When β-LiAl (Fd-3m, No. 227) is calculated with DFT (r2SCAN), the volume is 15.9 Å³/atom. When B2 NiGa (Pm-3m) (compare: structure) is calculated with PBEsol against the same structure, the energy in PBEsol above the lower structure in its try's report is 17 meV per atom. When CsKHfO3 (I4mm) is calculated with DFT (r2SCAN), the magnetic moment is 0.00 μB/atom. When Zr$_2$SnN (P6$_3$/mmc, No. 194) is calculated with DFT (r2SCAN), the phonon-limited resistivity at 300 K along the best direction in r2SCAN is 15.73 μΩ cm. We ran DFT (r2SCAN) on Na$_3$SbS$_3$ (R3m, No. 160) and found that its formation energy is -1.01 eV/atom. When reidite (ZrSiO4) (I41/a) is calculated with DFT (r2SCAN), the electronic permittivity is 4.22, the lowest optical vibration at Γ is 200 cm⁻¹, the highest vibration at Γ, with the longitudinal shift is 1023 cm⁻¹ and the mean frequency of the polar vibrations is 296 cm⁻¹. Experiment gives ZrSiO4 (phase not stated) an electronic permittivity of 3.8 (from refractive index squared). We ran a fit to the RPA's screening (on r2SCAN's bands) on MgIn2Se4 (P21/m) and found that its inverse range of the screening is 1.17 Å⁻¹. When Li$_4$PdBi$_5$ (P4/mmm, No. 123) is calculated with r2SCAN+rVV10, the theoretical band gap is 0.00 eV. We ran r2SCAN+rVV10 on Cu$_2$Ag$_7$AuAlO$_2$ (P3m1, No. 156) and found that its formation energy is -0.68 eV/atom. We ran r2SCAN+rVV10 on Pb5O3(CO3)2 (P21/c) and found that its formation energy is -1.42 eV/atom. We ran hybrid DFT (HSE06) on Ba$_8$Hf$_7$TiO$_{24}$ (C2/m, No. 12) and found that its theoretical band gap is 4.43 eV. When KBr$_2$Cl (P4/mmm, No. 123) is calculated with r2SCAN+rVV10, the magnetic moment is 0.00 μB/atom.